DFT results

[BEEF-vdW (VASP)] oxygen on Mo(110): adsorption energy E_ads of O at 1/4 monolayer = -3.97 eV, E_ads(O) from 1/4 to 1/2 ML = -3.77 eV, ΔE_ads(O, 1/2 → 1 ML) = -3.20 eV, adsorption-induced work-function shift ΔΦ at θ = 1/4 ML = 0.18 eV
[PET-MAD (a learned potential)] phosphorus hop from Si(III) to Si(IV) across oxygen bridge 21 (Si–O–Si angle 148°) at a thick interface between (001) silicon and SiO₂ (model D, strained by +0.5%): formation energy (reference: atom in c-Si) = 3.64 eV, total-energy change for the migration step = 0.267 eV
[HSE06 with spin–orbit coupling] Sb for Si in plane 3 (site 1, with 3 Ge and 1 Si as neighbours) at a contact of amorphous Ti0.50(Si,Ge)0.50 on Si0.5Ge0.5, sample 7: energy of segregation from the bulk = -0.577 eV, shift in the Schottky barrier for electrons = -0.973 eV
[HSE] H migration along As–Si⁴⁺–CH₂ (As and CH₂ each substituting for O) in amorphous SiO₂ (model E, around site 31, Si–O–Si angles 120° and 120°): formation energy (reference: atom in c-Si) = -2.55 eV, diffusion barrier = 2.68 eV
[r2SCAN (our DFT code, on a learned potential's structure)] a Σ5(210) grain boundary in Cu with C in hole 1 and C for its roomy atom: RA = 1.104 fΩ m²
[the mean of r2SCAN and BEEF-vdW] oxygen chemisorbed on a one-atom-thick palladium overlayer on the (0001) face of ruthenium: adsorption energy E_ads of O at 1/4 monolayer = -0.74 eV, E_ads(O) from 1/4 to 1/2 ML = -0.12 eV, ΔE_ads(O, 1/2 → 1 ML) = 1.15 eV, adsorption-induced work-function shift ΔΦ at θ = 1/4 ML = 0.97 eV, wavenumber of the perpendicular mode of adsorbed O at 1/4 ML = 458 cm⁻¹, layer inversion energy for the two outermost layers under adsorbed oxygen = -0.12 eV atom⁻¹
[LDA (SIESTA, on a learned potential's structure, basis: double-ζ polarised, transmission mesh ang: 180)] a Σ3 twist (110) grain boundary in Mo with C in hole 1: RA = 1.237 fΩ m²
[r2SCAN (VASP, on a learned potential's structure)] Pd diffusion along the Si³⁺-Si³⁺-O path at the Si(001)/SiO₂ interface (model B, entry 1, Si-Si bond length 2.26 Å, Si-O-Si bond angle 123°) under +2.0% strain: total-energy change for the migration step = 1.23 eV, diffusion barrier = 1.58 eV
[LDA (CP2K, on a learned potential's structure)] a Σ17(334) grain boundary in Mo with S in hole 3: RA = 0.8706 fΩ m²
[r2SCAN (our DFT code, unrelaxed, k points: 4)] As for Si in plane 1 (site 1, with 2 Ge and 2 Si as neighbours) at a contact of amorphous Ti0.50(Si,Ge)0.50 on Si0.5Ge0.5, sample 12: energy of segregation from the bulk = -0.995 eV, shift in the Schottky barrier for electrons = -0.441 eV
[the mean of r2SCAN and BEEF-vdW] O/Rh(111) after exposure to 1000 L of O₂ at 250 K: differential E_ads(O) at final coverage = -1.39 eV, average O adsorption energy = -1.69 eV
[BEEF-vdW (Quantum ESPRESSO)] atomic oxygen on a +1% strained Re(0001) surface: adsorption energy E_ads of O at 1/4 monolayer = -3.64 eV, E_ads(O) from 1/4 to 1/2 ML = -3.58 eV, adsorption-induced work-function shift ΔΦ at θ = 1/4 ML = 0.19 eV, wavenumber of the perpendicular mode of adsorbed O at 1/4 ML = 509 cm⁻¹